First-principles data

crystal; system; theory; remark; result
amorphous SiO2 with 4.1 OH/nm²; reaction OH* + CF3COOH → O2CCF3* + H2O (surface group's replacement), 1.45 nm² slab cell; ωB97M-V//r2SCAN+rVV10 with a CCSD(T) cluster correction; "not checked against measurements; one patch of a glass that a learned potential made"; "reactant adsorption energy (negative if bound) -1.00 eV; E(separated products) − E(separated reactants) 0.02 eV; E_rxn with the gaseous product still adsorbed, relative to the separated reactants -0.45 eV; desorption energy of the gas-phase product 0.47 eV"
Cl-terminated Si(110); "reaction GeH4(g) + Cl* → H* + GeH3Cl(g) (exchange with a surface group; the two bonds swap partners) at a surface Si atom, 1.25 nm² slab cell"; RPBE//r2SCAN+rVV10; "not checked against measurements; includes the strain of a crowded layer"; "reactant adsorption energy (negative if bound) 0.09 eV; E(separated products) − E(separated reactants) -0.61 eV; E_rxn with the gaseous product still adsorbed, relative to the separated reactants -0.47 eV; desorption energy of the gas-phase product -0.14 eV"
fluorinated m-ZrO2(-111) with 18.0 F/nm²; ligand transfer F* + Sn(acac)2 → acac* + SnF(acac), which hands acac to a top Zr atom (originally bonded to 5 F and 3 O), lateral cell area of 1.33 nm²; RPBE//r2SCAN+rVV10; "not checked against measurements; the starting site has a lower form; the surface is metastable, as it has a lower form"; "reactant adsorption energy before reaction (negative means binding) 0.79 eV; energy of reaction between the separated reactants and the separated products 0.20 eV; energy change from the separated reactants to the products as adsorbed, desorption not included -0.80 eV; desorption energy of the volatile product 1.00 eV"
clean Ge(001)-2×1, with its top layer of Si; reaction Si2H6(g) → Si2H5* + H* (dissociative adsorption) at the two atoms of one dimer (bare Si and bare Si), 2.56 nm² cell; r2SCAN+rVV10; not checked against measurements; "reactant adsorption energy (negative if bound) -0.60 eV; reaction energy relative to the separated reactants -2.53 eV"
Si3N4(0001) (β phase) covered by NH2 at 6.0 per nm² and NH at 6.0 per nm²; etch step (*N)2(*NH)SiF + H(g) → (*N)2SiF• + *NH2 (H• breaking the Si-N back bond (to *NH), from the N side), lateral cell area of 1.50 nm²; rev-vdW-DF2//r2SCAN+rVV10; not checked against measurements; reactant adsorption energy before reaction (negative means binding) -0.16 eV
HfF4 (100); ligand transfer F* + SiHCl(CH3)2 → Cl* + SiHF(CH3)2, which hands Cl to a top Hf atom (originally bonded to 6 F), lateral cell area of 1.52 nm²; r2SCAN+rVV10; not checked against measurements; "reactant adsorption energy before reaction (negative means binding) -1.02 eV; energy of reaction between the separated reactants and the separated products -0.15 eV; energy change from the separated reactants to the products as adsorbed, desorption not included -1.05 eV; desorption energy of the volatile product 0.90 eV"
H-covered 4H-SiC(0001); reaction H(g) + H* → H2(g) (abstraction by a radical) at a surface Si atom, 0.98 nm² slab cell; ωB97M-V//r2SCAN+rVV10 with a CCSD(T) cluster correction; not checked against measurements; "reactant adsorption energy (negative if bound) 0.02 eV; E(separated products) − E(separated reactants) -0.61 eV; E_rxn with the gaseous product still adsorbed, relative to the separated reactants -0.66 eV; desorption energy of the gas-phase product 0.05 eV"